Simulation summary

Compound, Symmetry, Method, Remark, ΔE_mix vs. C2/m Lu2Si2O7 and C2/m Y2Si2O7 [meV atom⁻¹]
LuYSi2O7, C2, PBEsol, doubtful: it includes the strain energy of another functional's geometry, -0.444